{"compound": "CuGaBr4", "space_group": "P2/m, #10", "system": "2D slab, 3-layer slab", "method": "PBEsol+D3(BJ)", "electron affinity [eV]": 4.70}
{"compound": "β-Si3N4", "space_group": "P63/m, #176", "system": "(0001) surface, film 5.8 angstroms in thickness", "method": "r²SCAN+D3(BJ)", "electron affinity [eV]": 3.57, "experiment": "Si3N4 (amorphous): electron affinity 2 eV"}
{"compound": "alpha-quartz SiO2", "space_group": "P3221", "system": "(0001) surface, 5.4 Å film", "method": "HSE06@PBE", "electron affinity [eV]": 4.21, "experiment": "SiO2 (amorphous): electron affinity 0.9 eV (300 K, approximate)"}
{"compound": "TiO2(B)", "space_group": "C2/m", "system": "(100) surface, 11.8 Å film", "method": "PBE", "electron affinity [eV]": 4.72, "experiment": "TiO2 (phase not stated): electron affinity 4.2 eV (approximate, solar cell photoanode)"}
{"compound": "Ga2AlPAs2", "space_group": "I-4m2", "system": "(100) surface, 4.0 Å film", "method": "PBE", "electron affinity [eV]": 3.55}
{"compound": "w-BN", "space_group": "P63mc", "system": "(11-20) surface, 3.8 Å film", "method": "PBEsol", "electron affinity [eV]": 4.15, "experiment": "BN (cubic, F-43m): electron affinity -0.3 eV"}
{"compound": "rock-salt YN", "space_group": "Fm-3m", "system": "(001) surface, 12.1 Å film", "method": "PBEsol", "electron affinity [eV]": 3.17}
{"compound": "ordered Hf0.5Zr0.5Se2", "space_group": "I-4m2, #119", "system": "(100) surface, film 10.5 angstroms in thickness", "method": "LAK", "electron affinity [eV]": 5.11}
{"compound": "orthorhombic ZnSiN2", "space_group": "Pna21", "system": "(010) surface, 9.5 Å film", "method": "PBE+D3(BJ)", "electron affinity [eV]": 3.46}
{"compound": "In2S3", "space_group": "R-3c", "system": "(10-11) surface, 5.5 Å film", "method": "PBE+D3", "electron affinity [eV]": 4.65}
{"compound": "ordered HfPtSe0.5S3.5", "system": "2D slab", "method": "HSE06", "remark": "doubtful", "electron affinity [eV]": 4.66}
{"compound": "Mg2ZnO3", "space_group": "I4/mmm, #139", "system": "(001) surface, film 19.0 angstroms in thickness", "method": "PBEsol", "electron affinity [eV]": 2.28}